Simulation summary

As₂Cr₃O₂Pb₂ (I4̄m2), biaxially strained by -2% in the (001) plane; DFT-r2SCAN (remark: doubtful: it relaxed to a cell whose proportions differ from the given one's by over 8%); density of states within about 0.2 eV of the Fermi level 0.382 states/eV per atom; spin polarisation near the Fermi level 35.63 %; largest spin moment on one atom 3.450 μB; energy relative to the unstrained cell 5.967 meV/atom; mean in-plane stress, positive in tension -2.593 GPa
SrAg2CuF8 (I-4); DFT (LDA) (remark: doubtful: it includes the strain energy of another functional's geometry); formation energy -2.1 eV per atom
YSc₃In₂N₆ (yttrium scandium indium nitride) (Amm2), -3.6% equibiaxial strain in (001), other strain components zero; DFT-HSE06; calculated smallest direct gap 1.959 eV
CoIr₂MoSi₃Ta₂ (Amm2); MACE-MPA-0 (machine-learned potential); volume 14 Å³ per atom